Simulation summary

the second transition state in the aqueous cleavage of the Si-N bond of Si(NH2)3-N(SiH3)2 (a cluster model of silicon nitride) by HF with H3PO4, 3 further explicit waters, etchant at 1 mol/L, its parts already together, associative path; at this point: H transfer by B3LYP-D4/C-PCM -> d(Si–N) for the bond to the leaving group 1.742 Å, abs(ν_imag) 450 1/cm
the third intermediate in the aqueous cleavage of the Si-N bond of Si(NH2)2F-NHSiH3 (a cluster model of silicon nitride) by F⁻, 2 further explicit waters, etchant at 1 mol/L, associative path; at this point: adduct by B3LYP-D4/C-PCM -> d(Si–N) for the bond to the leaving group 1.805 Å, silicon–oxygen distance in the new bond 1.768 Å, new bond–leaving group bond angle 91 degrees
transition state 2 of the Si(OH)₃-N(SiH₃)₂ + OH⁻ reaction in water (Si-N cleavage, silicon nitride cluster model), 3 further explicit waters, etchant at 1 mol/L, associative path; at this point: Si-N breaks and H transfer by B3LYP-D4/C-PCM -> d(Si–N) for the bond to the leaving group 2.429 Å, abs(ν_imag) 209 1/cm
fourth transition state in the aqueous cleavage of the Si-N bond of Si(OH)3-NH2 (a cluster model of silicon nitride) by F⁻, 1 further explicit water, etchant at 1 mol/L, associative path; at this point: Si-N breaks by B3LYP-D4/C-PCM -> d(Si–N) for the bond to the leaving group 2.371 Å, abs(ν_imag) 172 1/cm
first Si-N hydrolysis intermediate (silicon nitride cluster model Si(NHSiH₃)₂(OH)-NHSiH₃, NH₃-assisted, aqueous), 3 further explicit waters, etchant at 1 mol/L, associative path; at this point: adduct by B3LYP-D4/C-PCM -> d(Si–N) for the bond to the leaving group 1.743 Å
first transition state in the aqueous cleavage of the Si-N bond of Si(NHSiH3)F2-NHSiH3 (a cluster model of silicon nitride) by acid hydrolysis with H3O⁺, 3 further explicit waters, etchant at 1 mol/L, associative path; at this point: Si-O forms by B3LYP-D4/C-PCM -> d(Si–N) for the bond to the leaving group 1.788 Å, abs(ν_imag) 34 1/cm, forming Si–O bond distance 2.894 Å, forming bond–leaving group bond angle 67 degrees
the reactant complex of the gas-phase reaction Si(CH3)2(N(CH3)2)2 + Si(NH2)(OSiH3)3 → Si(CH3)2(N(CH3)2)(NHSi(OSiH3)3) + HN(CH3)2, singlet; second reactant: a molecular model of an amino group on oxide; surface modeled: silicon oxynitride by ωB97X-D3(BJ) -> distance between the Si and N atoms whose bond is broken in the reaction 1.75 Å, Mayer bond order of the reaction's scissile Si–N bond 0.95, distance between the H and N atoms whose bond is broken in the reaction 1.02 Å, Mayer bond order of the reaction's scissile H–N bond 0.91, distance between the Si and N atoms that become bonded in the reaction 4.02 Å, Si-N MBO (bond formed on reaction) 0.00
the first intermediate in the aqueous cleavage of the Si-N bond of Si(NH2)(OH)2-N(SiH3)2 (a cluster model of silicon nitride) by acid hydrolysis with H3O⁺, 3 further explicit waters, etchant at 1 mol/L, associative path; at this point: adduct by B3LYP-D4/C-PCM -> d(Si–N) for the bond to the leaving group 1.739 Å
seventh transition state in the aqueous cleavage of the Si-N bond of Si(NH2)2(OH)-N(SiH3)2 (a cluster model of silicon nitride) by water (helped by H3PO4), 3 further explicit waters, etchant at 1 mol/L, associative path; at this point: H transfer by B3LYP-D4/C-PCM -> d(Si–N) for the bond to the leaving group 1.878 Å, abs(ν_imag) 545 1/cm
third transition state in the aqueous cleavage of the Si-N bond of SiF3-N(SiH3)2 (a cluster model of silicon nitride) by HO2⁻ (keeping its O-O bond), 3 further explicit waters, etchant at 1 mol/L, associative path; at this point: 4 H transfers by B3LYP-D4/C-PCM -> d(Si–N) for the bond to the leaving group 1.896 Å, abs(ν_imag) 522 1/cm
the third intermediate in the aqueous cleavage of the Si-N bond of Si(NH2)2F-NHSiH3 (a cluster model of silicon nitride) by HF, 2 further explicit waters, etchant at 1 mol/L, associative path; at this point: adduct by B3LYP-D4/C-PCM -> d(Si–N) for the bond to the leaving group 1.921 Å, silicon–oxygen distance in the new bond 1.724 Å, new bond–leaving group bond angle 93 degrees
first transition state in the aqueous cleavage of the Si-N bond of SiH3-NHSiH3 (a cluster model of hydrogen-rich nitride or polysilazane) by water (helped by H3PO4), 3 further explicit waters, etchant at 1 mol/L, associative path; at this point: Si-O forms by B3LYP-D4/C-PCM -> d(Si–N) for the bond to the leaving group 1.863 Å, abs(ν_imag) 50 1/cm, forming Si–O bond distance 2.783 Å, forming bond–leaving group bond angle 161 degrees
the second intermediate in the aqueous cleavage of the Si-N bond of Si(SiH3)(NH2)2-NHSiH3 (a cluster model of silicon-rich nitride) by HF with H3O⁺, 3 further explicit waters, etchant at 1 mol/L, its parts already together, associative path; at this point: adduct by B3LYP-D4/C-PCM -> d(Si–N) for the bond to the leaving group 1.816 Å
transition state of the gas-phase reaction Si(CH3)3(NHSi(CH3)3) + SiCl(OSiH3)3 → SiCl(CH3)3 + Si(CH3)3(NHSi(OSiH3)3), singlet path; second reactant: a molecular model of a chloride; surface modeled: silica by ωB97X-D3(BJ) -> forming Si–N bond length 1.75 Å, Mayer bond index for the forming Si-N bond 1.00
first transition state in the aqueous cleavage of the Si-N bond of Si(OSiH3)2(NH2)-NHSiH3 (a cluster model of silicon oxynitride) by H3PO4, 3 further explicit waters, etchant at 1 mol/L, associative path; at this point: Si-O forms by B3LYP-D4/C-PCM -> d(Si–N) for the bond to the leaving group 1.686 Å, abs(ν_imag) 62 1/cm, forming Si–O bond distance 2.462 Å, forming bond–leaving group bond angle 84 degrees
intermediate IM2 in the Si-N bond-breaking reaction of OH⁻(aq) with the SiCN model cluster Si(OH)₃-NHCH₃, 3 further explicit waters, etchant at 1 mol/L, associative path; at this point: adduct by B3LYP-D4/C-PCM -> d(Si–N) for the bond to the leaving group 2.028 Å
first transition state in the aqueous cleavage of the Si-N bond of Si(NH2)3-N(SiH3)2 (a cluster model of silicon nitride) by HF with HCl, 3 further explicit waters, etchant at 1 mol/L, its parts already together, associative path; at this point: Si-O forms by B3LYP-D4/C-PCM -> d(Si–N) for the bond to the leaving group 1.695 Å, abs(ν_imag) 47 1/cm, forming Si–O bond distance 2.668 Å, forming bond–leaving group bond angle 85 degrees
the sixth transition state in the aqueous cleavage of the Si-N bond of Si(NH2)F2-NHSiH3 (a cluster model of silicon nitride) by water, 3 further explicit waters, in pure water, associative path; at this point: Si-N breaks by B3LYP-D4/C-PCM -> d(Si–N) for the bond to the leaving group 2.771 Å, abs(ν_imag) 87 1/cm
first intermediate in the aqueous cleavage of the Si-N bond of Si(CH3)(NH2)2-NHSiH3 (a cluster model of SiCN) by HF with H3O⁺, 3 further explicit waters, etchant at 1 mol/L, its parts already together, associative path; at this point: adduct by B3LYP-D4/C-PCM -> d(Si–N) for the bond to the leaving group 1.720 Å, silicon–fluorine distance in the new bond 1.744 Å, new bond–leaving group bond angle 90 degrees
the third transition state in the aqueous cleavage of the Si-N bond of Si(NHSiH3)2(NH2)-NH2 (a cluster model of silicon nitride) by water (helped by H2PO4⁻), 3 further explicit waters, etchant at 1 mol/L, associative path; at this point: Si-O forms by B3LYP-D4/C-PCM -> d(Si–N) for the bond to the leaving group 1.939 Å, abs(ν_imag) 91 1/cm, forming Si–O bond distance 2.570 Å, forming bond–leaving group bond angle 77 degrees
fourth transition state in the aqueous cleavage of the Si-N bond of SiF3-NHSiH3 (a cluster model of silicon nitride) by NH2O⁻, 3 further explicit waters, etchant at 1 mol/L, associative path; at this point: H transfer by B3LYP-D4/C-PCM -> d(Si–N) for the bond to the leaving group 1.790 Å, abs(ν_imag) 855 1/cm
intermediate in the aqueous cleavage of the Si-N bond of Si(OH)3-NH2 (a cluster model of silicon nitride) by water, 3 further explicit waters, in pure water, associative path; at this point: adduct by B3LYP-D4/C-PCM -> d(Si–N) for the bond to the leaving group 1.977 Å
third intermediate in the aqueous cleavage of the Si-N bond of Si(OH)2-NH in the ring Si(OH)2NH(SiH2NH)3 (a cluster model of silicon nitride) by F⁻, 3 further explicit waters, etchant at 1 mol/L, associative path; at this point: adduct by B3LYP-D4/C-PCM -> d(Si–N) for the bond to the leaving group 2.023 Å, silicon–fluorine distance in the new bond 1.737 Å, new bond–leaving group bond angle 176 degrees
first transition state in the aqueous cleavage of the Si-N bond of Si(CH3)3-NHSiH3 (a cluster model of SiCN) by acid hydrolysis with H3O⁺, 3 further explicit waters, etchant at 1 mol/L, associative path; at this point: Si-O forms by B3LYP-D4/C-PCM -> d(Si–N) for the bond to the leaving group 1.960 Å, abs(ν_imag) 59 1/cm, forming Si–O bond distance 2.529 Å, forming bond–leaving group bond angle 178 degrees